{"compound": "ZnMg2SSe2", "space_group": "Cmc21, #36", "system": "mercury on the zinc site (HgZn), 1 in 8", "method": "optB88-vdW+U", "computed largest Eg near the Fermi energy [eV]": 2.300, "computed occupied-unoccupied gap [eV]": 2.300}
{"compound": "HgCdTe2", "space_group": "P3m1, #156", "method": "B1WC", "computed largest Eg near the Fermi energy [eV]": 0.564, "computed occupied-unoccupied gap [eV]": 0.564}